Q: What does r2SCAN molecular dynamics give for one impact of a neutral 50 eV Ar atom on Mo(110), with half a layer of O in threefold hollows (2×1) (incident at 55° from the normal, on a line that passes 1.28 Å from O 1.1 Å above the top and 1.56 Å from Mo at the top, slab at 0 K, depths below the host's highest atom, negative above it) (remark: one trajectory, not a mean)?
A: The projectile depth d(t = 0.8 fs) is -4.12 angstrom, the projectile depth d(t = 5 fs) is -3.74 angstrom, the projectile depth d(t = 9.2 fs) is -3.37 angstrom, the projectile depth d(t = 13.4 fs) is -3.00 angstrom, the projectile depth d(t = 17.7 fs) is -2.66 angstrom and the projectile depth d(t = 22.1 fs) is -2.38 angstrom.

Task: estimate the r2SCAN molecular dynamics result for one impact of a neutral 50 eV Ar atom on Si(111), with one H on each top Si atom, after 7.8 exchanges per nm² of H for F (incident along the normal, on a line that passes 1.72 Å from F 1.6 Å above the top and 1.72 Å from Si at the top, slab at 0 K, at the moment of the greatest force on the projectile) (remark: the slab is thin for this impact; one trajectory, not a mean).
Answer: projectile position along the inward surface normal, with the highest host atom as zero -0.35 angstrom